First-principles data

| crystal | symmetry | system | lab value | method | remark | result |
|---|---|---|---|---|---|---|
| 2-manganese tetraphosphide | - | -2% biaxial strain in the (010) plane | unstrained MnP4 (monoclinic 8-layer (8L), C2/c): band gap 0.28 eV (single crystal, thermal gap, twice the resistivity activation energy, resistivity vs temperature) | mBJ | - | calculated bandgap 0.90 eV |
| MgCd3Se2Te2 | #35 | - | - | r2SCAN | - | compression modulus 45 GPa |
| Pt2PdGa | #123 | - | - | PET-OMat-S (machine-learned potential) | - | formation energy -0.39 eV per atom |
| Ti2InC | P63/mmc | - | - | LDA (VWN) | - | density of states within about 0.2 eV of the Fermi energy 0.320 states/eV per atom |
| In2Ga2Se2STe | Cm | - | - | LDA | doubtful: it includes the strain energy of another functional's geometry | energy relative to the composition-weighted average of In2Ga2Se3Te and In2Ga2S3Te in their Cm forms 9.283 meV/atom |
| ScTiP | #129 | - | - | PBEsol | - | cell volume per atom 16.1 Å^3/atom |
| MnCu2SiS4 | Pmn21 | - | - | HLE17 | - | net spin moment 0.62 μB per atom |
| Rb2ThAu2Te4 | #12 | on the lattice of K2ThAu2Te4 | - | r2SCAN | doubtful | direction-averaged optical dielectric constant 7.051; zero-frequency electronic refractive index (directional average) 2.655 |
| PtTeS | #156 | - | - | HSE06+D3(BJ) | - | cell volume per atom 19.4 Å^3/atom |
| Mg3Pd2CuGa3 | P-62m | - | - | r2SCAN | - | electron-phonon resistivity at 300 K 16.4 micro-ohm cm |
| Pt4AgTi4Cu | #25 | - | - | MS-PBEl | doubtful: it includes the strain energy of another functional's geometry | energy relative to the composition-weighted average of Pt4AgCu5 and Pt4AgTi5 in their Pmmm forms -42.96 meV/atom |
| YZnSn2 | P4/nmm | -0.5% biaxial strain in the (001) plane | - | r2SCAN | - | density of states within about 0.2 eV of the Fermi energy 0.377 states/eV per atom; strain energy E_s 0.396 meV/atom; avg. in-plane stress (+ = tension) -0.589 GPa |